Simulation summary

RPBE//rev-vdW-DF2 gives the Si-terminated TiSi(210) slab with HI adsorbed (bulk axes b < c < a) (remark: the same calculation in rev-vdW-DF2 missed its lab check) an E_ads (negative if bound) of -0.19 eV. RPBE on rescaled rev-vdW-DF2 geometries predicts that the CsCl-type RuSi(110) slab with one C-for-Si substitution 4.2 Å below its Ru/Si-terminated surface (C displaced from the lattice site after relaxation) (remark: the same calculation in rev-vdW-DF2 missed its lab check on pure metals) has a ΔE_sub for C replacing Si, with μ(C) = E(CH4, gas) − 2 E(H2, gas) and μ(Si) = E(solid Si) per atom of 4.31 eV. DFT-r2SCAN predicts that an O atom (bonded to 2 In and 2 Zn; 3.09 Å from the defect) at interstitial H (charge -1; as H on metal; nearest metals Zn at 1.6 Å, In at 2.0 Å, In at 2.4 Å, Zn at 2.8 Å and Ga at 3.7 Å) in In-Ga-Zn oxide (amorphous, 2:1:1 metal atomic ratio) (remark: such values missed their lab check; a learned potential made the glass; usually not the lowest form at this charge; includes a lasting rearrangement of the glass) has a ¹⁷O C_Q of -2.40 MHz and an electric field gradient asymmetry parameter of 0.53. HSE06 on r2SCAN geometries gives an O atom (bonded to 1 In and 2 Zn at 1.98 to 2.08 Å) in amorphous oxide of In and Zn in the atomic ratio 1:3 (quenched, defect-free, sample ID 1) (remark: such values missed their lab check; a learned potential made the glass) a ¹⁷O C_Q of 2.53 MHz. ωB97M-V//ωB97X-D3(BJ) gives gaseous Ge(NMe2)4 (name: tetrakis(dimethylamino)germane) a nitrogen 2p content of the orbital vacated by vertical electron removal of 78 %, a hydrogen 1s content of the orbital vacated by vertical electron removal of 18 % and a root-mean-square radius of the orbital emptied on vertical ionisation of 2.2 Å. DFT-HSE06 predicts that an O vacancy with added N near the interface of amorphous Al2O3 on amorphous InGaZnO4 (6.4 Å into the amorphous InGaZnO4 from interface 1) (remark: one site in one model) has a total spin magnetization in charge state -1 of 0.00 μB, a nearest-neighbour distance of the N atom (N–Ga), q = -1 of 1.912 Å and an intrinsic atomic orbital charge, N atom, q = -1 of -1.12 e. ωB97M-V//ωB97X-D3(BJ) predicts that the gas-phase dissociative electron attachment e⁻ + ZnCl(OEt) → Zn(OEt) + Cl⁻ (remark: not checked against measurements) has a thermodynamic threshold energy at 0 K of 0.93 eV. scalar-relativistic LDA predicts that the Li–Ga pair (neutral atoms, isolated) (ΔE = E_pair − ΣE_atom, lowest electronic state identified) (remark: not checked against measurements) has a pair potential V(r) at r = 0.3 Å of 769.6 eV, a pair potential V(r) at r = 0.35 Å of 529.7 eV, a pair potential V(r) at r = 0.4 Å of 381.2 eV, a pair potential V(r) at r = 0.45 Å of 283.1 eV, a pair potential V(r) at r = 0.5 Å of 214.1 eV and a pair potential V(r) at r = 0.6 Å of 124.9 eV. DFT-r2SCAN predicts that rhenium monosilicide in P213 (DFT-r2SCAN optimised crystal structure) has a Fermi velocity averaged over the Fermi surface of 3.57 ×10⁵ m/s. r2SCAN with spin–orbit coupling + Boltzmann transport predicts that Al3Ir in P63/mmc (remark: the same calculation in r2SCAN missed its lab check; the lattice has imaginary phonons at 295 K in one or more functionals) has an a-axis phonon-limited resistivity at 373 K of 36.7 μΩ cm, a ρ_ph along the c axis at 373 K of 43.9 μΩ cm and an average electrical resistivity over crystal directions at 373 K, phonon scattering only of 38.8 μΩ cm. rev-vdW-DF2 gives the reaction CuCl* + H* → Cu* + HCl* on Cu(111) (remark: this method missed its lab check; only an estimate, as no saddle converged) a barrier height from the separately adsorbed reactants of 1.18 eV. r2SCAN+rVV10 on rescaled r2SCAN geometries gives the O interstitial in rhodium metal in Fm-3m (P_O2 = 1 bar, solid solution only, compounds not considered) (remark: the same calculation in r2SCAN missed its lab check on heats of solution) a log10 of the equilibrium concentration of dissolved O in atoms per host atom at 100 °C of -19.2, a log10 of the equilibrium concentration of dissolved O in atoms per host atom at 400 °C of -12.7 and a log10 of the equilibrium concentration of dissolved O in atoms per host atom at 800 °C of -9.7.